[rev-vdW-DF2] chromium tantalum telluride CrTaTe4 (P2/m, #10): density = 7.737 g/cm³, mean distance to the nearest neighbour = 2.726 Å, lattice constant a = 6.423 Å, lattice constant b = 3.730 Å, lattice constant c = 6.658 Å, β of the conventional cell = 90.11 °
[PBE+D3(BJ)] ordered ZrS0.5Se1.5 (P-3m1, #164), P-3m1-type order, 25% pairs of dissimilar atoms: density = 5.265 g/cm³, mean distance to the nearest neighbour = 2.642 Å, lattice constant a = 3.714 Å, lattice constant c = 23.84 Å